DFT results

Calculations on yavapaiite-type GeO8P2Sr in C2/m, no. 12 with r2SCAN meta-GGA yield a median optical transition energy E_med of 13.08 eV.

Calculations on alpha-carbon monoxide (-3.6% uniaxial strain parallel to [001]) with GAM yield a median optical transition energy E_med of 10.31 eV.

With DFT (PBEsol), we obtain for stannite CZGeS (+3% [001]/[100] shear strain) a median optical transition energy E_med of 4.246 eV, an E_strain of 2.567 meV/atom and a τ of 1.501 GPa.

With HSE06 hybrid DFT, we obtain for InN5Sc2Y2 in C2, no. 5 a median optical transition energy E_med of 6.357 eV.

With TASK, we obtain for tetragonal silver gallium disulfide a median optical transition energy E_med of 7.225 eV.

Calculations on Ba4O2SeTe in Amm2, no. 38 with r2SCAN meta-GGA yield a median optical transition energy E_med of 5.963 eV.

With DFT (PBEsol), we obtain for strontium tin oxide in Imma, no. 74 a median optical transition energy E_med of 8.291 eV.

With HSE06+BSE, we obtain for LiNa2PSe4 in I-4, no. 82 a median optical transition energy E_med of 5.601 eV.

Calculations on AgGaO4Zn2 in C2, no. 5 with HSE06 hybrid DFT yield a median optical transition energy E_med of 8.713 eV.

With r2SCAN meta-GGA, we obtain for Ge2PbSSe2 in Imm2, no. 44 (P = 2 GPa) a median optical transition energy E_med of 2.596 eV.

Calculations on F6Fr2Pt in Fm-3m, no. 225 with DFT (PBEsol) yield a median optical transition energy E_med of 11.38 eV.

With DFT (PBEsol), we obtain for Li7O6Ta in R3, no. 146 a median optical transition energy E_med of 8.467 eV.

Calculations on AlAu4Ga3Zr4 in P-43m, no. 215 (+2% uniaxial strain parallel to [001]) with r2SCAN meta-GGA yield a median optical transition energy E_med of 2.655 eV, an E_strain of 2.647 meV/atom and a stress along the uniaxial loading direction (positive for tension) of 2.119 GPa.

With r2SCAN meta-GGA, we obtain for bismuth oxytelluride in I4/mmm, no. 139 a median optical transition energy E_med of 3.515 eV.

With SOGGA, we obtain for Sr2AgO2Br in R-3m a median optical transition energy E_med of 7.076 eV.

Calculations on HfO8Zr3 in I-42m, no. 121 with MN15-L yield a median optical transition energy E_med of 9.174 eV.